DFT results

Compound, Symmetry, Case, Theory, Remark, Result
BaInP, -, "slab cut parallel to the (100) plane, about 8 Å thick (on the ordered crystal's own axes)", HSEsol, -, vacuum work function 3.36 eV
Mg2HfIn, "P4/mmm, tetragonal", "W(Hf) defect, 1 in 8", r2SCAN meta-GGA, -, density of states within about 0.4 eV of the Fermi energy 0.396 states/eV per atom
CoPtNi2, "P4mm, tetragonal", "(110) face, 5.5 Å film", HSEsol, doubtful: it includes the strain energy of another functional's geometry, surface energy per unit area 2.01 J m⁻²
Sr2AsAt, "R-3m, rhombohedral", -, DFT (PBEsol), -, second-order elastic constant C44 17.45 GPa; VRH Poisson's ratio 0.249; longitudinal wave velocity of the polycrystalline aggregate 3.125 km s⁻¹; polycrystalline shear wave velocity 1.805 km s⁻¹; elastic-constant Debye temperature TD 180.8 K